Crystal & Space group & Functional & Surface energy per unit area [J m⁻²] \\
\hline
MgPt$_{2}$Be$_{2}$(110) slab & P4/mbm & r2SCAN & 1.60 \\